Calculated properties

crystal; space group; system; method; E_form [eV]
SrZrN2; R-3m; neutral N vacancy, N-rich; r²SCAN; 2.3
ZnSnSb2; I-42d; neutral Zn vacancy, Zn-rich; r²SCAN; 1.4
Mn2FeAl3; P4/mmm; neutral Fe vacancy, Fe-rich; r²SCAN; 0.9
In2TeSe2; I41md; neutral Se monovacancy, Se-rich; r²SCAN; 2.0
GaAl7O12 (gallium aluminum oxide); R-3; neutral O monovacancy, O-rich; HSE06; 5.8
BiCuTe2 (bismuth copper telluride); P3m1; neutral Bi monovacancy, Bi-rich; r2SCAN+rVV10; 0.9
CuHg2AlTe4 (copper mercury aluminum telluride); Pmn21; neutral Hg monovacancy, Hg-rich; r2SCAN+rVV10; 0.8
TmMnGe (thulium manganese germanide); Pnma; neutral Mn monovacancy, Mn-rich; r²SCAN; 1.1
Mg3ZnS4 (magnesium zinc sulfide); Pmn21; neutral Zn monovacancy, Zn-rich; r²SCAN; 5.0
LaAg4Zn2 intermetallic; I4/mmm; neutral La monovacancy, La-rich; r²SCAN; 2.5
CuMg2AlSe4 (copper magnesium aluminum selenide); I-4; neutral Se monovacancy, Se-rich; r²SCAN; 3.9
ScAsS; P4/nmm; neutral S vacancy, S-rich; r2SCAN+rVV10; 3.0
MnTi2O6 (manganese titanium oxide); P42/mnm; neutral Mn monovacancy, Mn-rich; r2SCAN+U; 9.3
orthorhombic perovskite SrHfO3; Pnma; neutral O monovacancy, O-rich; r²SCAN; 7.2
Ag3SbTe4; I-42m; neutral Te monovacancy, Te-rich; r2SCAN+rVV10; 0.8
Zr3Pd4 intermetallic; R-3; neutral Pd monovacancy, Pd-rich; r²SCAN; 1.5
MnV2O5 (manganese vanadium oxide); Cmcm; neutral vanadium monovacancy, V-rich; r2SCAN+U; 5.7
ruarsite (RuAsS); P21/c; neutral As vacancy, As-rich; r²SCAN; 3.3
Sc2GeS; I41/amd; neutral S monovacancy, S-rich; r2SCAN+rVV10; 4.8
Ce3Ta2N6 (cerium tantalum nitride); I4/mmm; neutral N monovacancy, N-rich; r²SCAN; 3.2
Na2Cu2ThSe4 (sodium copper thorium selenide); C2/m; neutral Cu monovacancy, Cu-rich; r²SCAN; 0.4
HgCdTeS; Pmc21; neutral Cd vacancy, Cd-rich; r2SCAN+rVV10; 2.4
SrPr2O4; Pnma; neutral O vacancy, O-rich; r²SCAN; 6.6
BaMnGaF7 (barium manganese gallium fluoride); C2/c; neutral Mn monovacancy, Mn-rich; r2SCAN+U; 5.2
Zr3NbC4 (zirconium niobium carbide); C2/m; neutral C monovacancy, C-rich; PBEsol; 0.6
Ba2Sr2Au3 intermetallic; I213; neutral Sr monovacancy, Sr-rich; r²SCAN; 1.6
Mg2InTaO6 (magnesium indium tantalum oxide); R3; neutral Ta monovacancy, Ta-rich; r²SCAN; 17.4
K2AuBi intermetallic; Cmcm; neutral Bi monovacancy, Bi-rich; r2SCAN+rVV10; 2.6
Mn4Fe3Al intermetallic; Immm; neutral Mn monovacancy, Mn-rich; r²SCAN; 1.8
HfZr5N3 (hafnium zirconium nitride); Cmmm; neutral N monovacancy, N-rich; r²SCAN; 4.2
MnNbO4 (manganese niobium oxide); P-1; neutral O monovacancy, O-rich; r²SCAN; 3.5
zinc-blende CdS; F-43m; neutral S monovacancy, S-rich; r2SCAN+rVV10; 3.0